Calculations on the V_C defect in hexagonal Al4SiC4 (Wyckoff position 2b at (1/3, 2/3, 0.98)) with r²SCAN with HSE06 band edges (remark: further charges may be stable) yield a zero-phonon line for hole capture in charge state +1 of 1.50 eV, a structural relaxation energy after a defect of charge +1 captures a hole of 0.42 eV, a mean phonon energy of the q → q + 1 hole-capture transition with q = +1 of 66 meV, a lower bound on the HR factor for hole capture at charge +1 of 6.4, a classical activation energy for non-radiative capture of a hole by the defect with charge +1 of 0.68 eV and a PL peak position for radiative hole capture by the +1 charge state of 1.07 eV.

With HSE06, we obtain for the Mg_Hf–V_O pair in HfO2 [No. 29] a trap level Et − Ev (0/−) of 4.50 eV, a trap depth Ec − Et (0/−) of 1.59 eV, a trap level Et − Ev (−/2−) of 4.62 eV, a trap depth Ec − Et (−/2−) of 1.46 eV, a trap level Et − Ev (2−/4−) of 5.69 eV and a trap depth Ec − Et (2−/4−) of 0.40 eV.